compound  space group  theory  average vacancy-set energy [eV]
CrRh5  Cmmm  r2SCAN  2.04
Ge$_{3}$SbTh$_{4}$  Cmmm  r2SCAN  2.94
Y2NiGaGe5  Amm2  r2SCAN  1.26
ErCoSi2  Cmcm  r2SCAN  1.81
Fe$_{7}$Ni$_{3}$  C2/m  r2SCAN  1.59
Al$_{5}$La  Cmcm  r2SCAN  0.59
Fe5Ni  Cmmm  r2SCAN  1.61
Al$_{2}$B$_{2}$Co$_{3}$  Cmmm  r2SCAN  0.64
Pt3Ge2  Cmcm  r2SCAN  0.56
YCuSi  P63/mmc  PBEsol  2.14
MgPd6In  Fm-3m  r2SCAN  1.28
FeMn$_{7}$  Fm$\bar{3}$m  r2SCAN  1.53
Ti2VPd  P4/mmm  r2SCAN  2.04
ScSnZr$_{2}$  P4/mmm  r2SCAN  1.62
CoFeZr$_{4}$  I422  r2SCAN  2.44
CoNi  R$\bar{3}$m  r2SCAN  1.73
Gd4PbSb2  I-42d  r2SCAN+rVV10  1.72
Mn2Co  Imma  r2SCAN  1.43
Al$_{20}$Cr$_{2}$Pr  Fd$\bar{3}$m  r2SCAN  0.35
CaNi$_{2}$Sn  P6$_{3}$/mmc  r2SCAN  1.11
Ti3P-type Nb3Si  P42/n  r2SCAN  3.00
La5Ni2Al3  Cmcm  r2SCAN  1.31
Ge$_{3}$Ti$_{2}$  Cmce  r2SCAN  1.40
Al$_{9}$Cu$_{2}$Sr  I4$_{1}$/amd  r2SCAN  0.45
Au$_{2}$Ni$_{4}$Si$_{7}$  C2/m  r2SCAN  1.15
Ca$_{2}$Rh$_{12}$Sn$_{7}$  P$\bar{6}$  r2SCAN  0.73
Pd5InAl2  I4/mmm  r2SCAN  0.78
Ge$_{4}$IrNi$_{3}$  Pm  r2SCAN  1.44
BaIn$_{9}$Mg$_{3}$  C2/m  r2SCAN  0.13
Tc$_{2}$TiW  Fm$\bar{3}$m  r2SCAN  3.18
OPbZr$_{3}$  Cmcm  r2SCAN  0.49
CoNi2  Immm  r2SCAN  1.73